Compound; Symmetry; System; Functional; Heat-carrier mean free path (median) [nm]; Median group velocity of heat-carrying phonons [km s⁻¹]; Median phonon scattering time for heat-carrying modes [ps]
Sr3Ge2P4; P21/c, #14; 300 K; r²SCAN+rVV10; 67; 2.6; 21
kagome Sn2Fe3; -; 600 K; r²SCAN; 2.2; 1.8; 1.2